| crystal | space group | case | method | remark | result |
|---|---|---|---|---|---|
| orthorhombic BaSrSi (1 0 0) | Pnma | 16.8 Å film | r²SCAN+SOC | - | ionization energy 1.8 eV |
| tetragonal Pd5Au4Bi (1 1 0) | P4/mmm | 9.5 Å film | MS-B86bl | doubtful: it includes the strain energy of another functional's geometry | surface energy 0.9 J/m² |
| Al26TeP27 | F-43m | - | BLYP | doubtful | largest spin moment on one atom 0.032 μB |
| tetragonal La2GeMoO8 | I-4 | neutral germanium-site vacancy, 48-atom cell | DFT (LDA) | - | calculated gap between filled and empty levels 0.292 eV |
| tetragonal ordered Ba0.8Sr0.2Au | P4/mmm | - | DFT-r2SCAN | - | density of states within about 0.4 eV of the Fermi level 0.705 states/eV per atom |
| AgCd2GaO4 | I-42m | - | DFT-PBEsol | - | formation energy -1.1 eV per atom |
| tetragonal Zr5Ru | P4/mmm | neutral ruthenium-site vacancy, 24-atom cell, Zr-rich | DFT-PBEsol | - | formation energy 0.8 eV |
| cubic ScRhZn4 | F-43m | neutral boron interstitial defect, 24-atom cell, from the pure elements | DFT-HSE06 | doubtful: it includes the strain energy of another functional's geometry | formation energy 3.1 eV |
| rhombohedral NaLi4NBr2 (11-20) | R-3m | 3.8 Å film | MGGAC | - | electron affinity 1.4 eV |
| KCd2F5 | Immm | Br substituting for F (3-fold site), 1 in 20 | PBEsol0 | - | calculated widest gap near the Fermi level 5.194 eV; calculated gap between filled and empty levels 5.194 eV |
| tetragonal LaRhGa3 (1 0 0) | I4mm | 6.4 Å film | DFT-HSE06 | - | work function 3.9 eV |
| Heusler MnCo2Si | - | aluminum incorporated on the cobalt sublattice, 1 in 16 | DFT-PBEsol | - | density of states within about 0.4 eV of the Fermi level 0.391 states/eV per atom; spin polarisation near the Fermi level 42.78 %; net spin moment of the cell 40 μB; largest spin moment on one atom 2.981 μB |
| trigonal Ga2B4As3Sb3 | P3m1 | neutral arsenic-site vacancy (next to 1 B), 36-atom cell | PBEsol+D3(BJ) | - | largest spin moment on one atom 0.483 μB |
| Nb10LiGa7 | P1 | middle pair | DFT-PBEsol | doubtful: the cells may differ in a second way, such as a distortion that only some of them made, so their differences needn't come from the stated change | interaction energy of the pair (negative for attraction) -0.008 eV |
| tetragonal CrBO4 (1 0 0) | I-4 | 4.6 Å film | WC | - | ionization energy 6.5 eV |
| hexagonal SnAg | P63/mmc | - | DFT-PBEsol | - | volume 22 Å³ per atom |
| rhombohedral KScSe2 (11-20) | R3m | 13.8 Å film | optB88-vdW | - | ionization energy 4.5 eV |
| hexagonal Ba3Ca3As2P4 | P-62m | antimony incorporated on the arsenic sublattice, 1 in 6 | DFT-r2SCAN | - | substitution energy 0.3 eV |
| orthorhombic Y2PdAuAl4 (0 1 0) | Amm2 | 8.7 Å film | SCAN+rVV10 | doubtful: it includes the strain energy of another functional's geometry | surface energy 1.7 J/m² |
| SrPtNiGa2 | Cmme | - | DFT-r2SCAN | - | lattice constant a 6.122 Å; lattice constant b 6.126 Å; lattice constant c 10.00 Å |
| monoclinic BeHg3Zn2Te6 | Cm | bismuth incorporated on the tellurium sublattice (next to 1 Hg and 3 Zn), 1 in 18 | DFT-PBEsol | - | substitution energy 1.6 eV |
| cubic Ta3Mo (1 1 0) | Fm-3m | 6.9 Å film | DFT-PBEsol | - | surface energy 2.8 J/m² |
| double perovskite Ca2CoTeO6 | - | strontium incorporated on the calcium sublattice, 1 in 8 | PBEsol+DMFT | - | largest lasting moment of a d shell in the paramagnet 2.845 μB; largest instantaneous moment of a d shell 2.874 μB |
| tetragonal Mg6RhAg (1 0 0) | I4/mmm | 11.4 Å film | optB86b-vdW | doubtful: it includes the strain energy of another functional's geometry | surface energy 1.0 J/m² |